1. Ir2In3 (space group P-3m1): MACE-MPA-0 (machine-learned potential) formation energy -0.2 eV per atom
2. MgGa2PbN4 (space group Pmm2): TASK mean electron effective mass 0.15 electron masses
3. H3BOF4 (space group P-1), under 6 GPa pressure: HSE06+D3(BJ) calculated band gap 10.9 eV
4. Zn2SSe (space group P3m1), under biaxial strain of -0.5% in the (0001) plane: PBEsol (remark: without LO-TO splitting) highest zone-center phonon frequency 303 cm⁻¹
5. Sc4PN3 (space group Pm-3m): PET-OMat-S (machine-learned potential) shear modulus (Hill average) 100.7 GPa, Young's modulus (Hill average) 237.9 GPa, highest zone-centre vibration of the computed cell 518.5 cm⁻¹, Poisson's ratio (Hill average) 0.182, longitudinal speed of sound in a polycrystal 8.149 km/s, transverse speed of sound in a polycrystal 5.082 km/s
6. MgTa2O6 (space group P42/mnm): r2SCAN lowest optical phonon at the zone centre (negative if imaginary) 25.30 cm⁻¹
7. TiSi4C5 (space group P3m1): PBEsol volume 11 Å³ per atom
8. SrOBr (space group C2/m): LDA (remark: doubtful: it relaxed to a cell whose proportions differ from the given one's by over 8%; without LO-TO splitting) highest zone-center phonon frequency 871 cm⁻¹
9. MgTi5 (space group P-6m2), under 5 GPa pressure: r2SCAN lowest optical phonon at the zone centre (negative if imaginary) 46.98 cm⁻¹
10. NbRuIrCo (space group Pmmm), under 6 GPa pressure: r2SCAN (remark: without LO-TO splitting) highest zone-center phonon frequency 219 cm⁻¹
11. K2ZnCl4 (space group I4/mmm): DD-r2SCANH calculated band gap 6.9 eV
12. half-Heusler ZrPtSn: PBEsol (remark: without LO-TO splitting) highest zone-center phonon frequency 192 cm⁻¹
13. NbTe2 (space group P63/mmc): SCAN+rVV10 density of states within about 0.4 eV of the Fermi level 0.628 states/eV per atom
14. Pb2SeTe (space group Pmmn): PET-OMAD-S (machine-learned potential) volume 31 Å³ per atom
15. AuCrS2 (space group R-3m), -2% biaxial strain in the (10-10) plane: mBEEF net magnetic moment 0.0 μB per atom
16. Ba3Mg2Cu2P4 (space group P-3m1): evGW@r2SCAN calculated smallest direct gap 1.290 eV
17. 2H-WS2 (space group P63/mmc), at 2 GPa: HSE06+D3(BJ) calculated band gap 1.4 eV [experiment: WS2 (2H, P63/mmc) at ambient pressure: band gap = 1.35 eV (bulk)]
18. Zn2Mg2SeTe3 (space group R3m): GW (G0W0@r2SCAN) calculated band gap 2.8 eV
19. Nb3In (space group Cmmm): r2SCAN lattice constant a 3.472 Å, lattice constant b 4.624 Å, lattice constant c 9.409 Å, density 8.651 g/cm³, mean distance to the nearest neighbour 2.876 Å
20. Cu2Al2SSe3 (space group C2): r2SCAN (remark: without LO-TO splitting) highest zone-center phonon frequency 412 cm⁻¹
21. Ti2Al2CN (space group Imm2): r2SCAN density 3.999 g/cm³, mean distance to the nearest neighbour 2.022 Å, lattice constant a 3.978 Å, lattice constant b 4.179 Å, lattice constant c 8.779 Å, mean distance from the Al site to its 3 nearest neighbours 2.007 Å
22. CdGa2S3Se (space group P1): PBEsol lowest optical phonon at the zone centre (negative if imaginary) 72.36 cm⁻¹, mean electronic relative permittivity 6.522, long-wavelength refractive index (mean over directions) 2.554
23. CaTlO6Br (space group P312), in the unit cell of CaTlO6I: r2SCAN+D3(BJ)-ATM lowest optical phonon at the zone centre (negative if imaginary) 50.47 cm⁻¹
24. BaHBrCl (space group Pm), +1% biaxial strain in the (001) plane: r2SCAN calculated band gap 5.5 eV
25. Ga2Te3 (space group Imm2): HSE06 calculated smallest direct gap 1.157 eV
26. NbPt (space group Amm2): PBEsol+DMFT calculated band gap 0.0 eV [experiment: NbPt (phase not stated): band gap = 0 eV (a metal, no gap)]
27. Pt2B (space group Pnnm): HSE06 density of states within about 0.2 eV of the Fermi level 0.181 states/eV per atom
28. CdY2PbO6 (space group R3): r2SCAN+rVV10 hole mass (harmonic mean over directions) 2.520 m_e
29. LiZn2AlSe4 (space group I-4): OFR2 hole mass (harmonic mean over directions) 0.467 m_e
30. Cu3O (space group P-31m): optB88-vdW formation energy -0.3 eV per atom
31. In2Al2P3Sb (space group R3m), under biaxial strain of +2% in the (11-20) plane: HSE06 volume 26 Å³ per atom
32. MgLaAg2Hg2 (space group P-3m1): HSE06 density of states within about 0.2 eV of the Fermi level 0.527 states/eV per atom, elastic constant C11 99.33 GPa, elastic constant C12 59.10 GPa, elastic constant C13 43.12 GPa, elastic constant C33 72.51 GPa, elastic constant C44 -1.01 GPa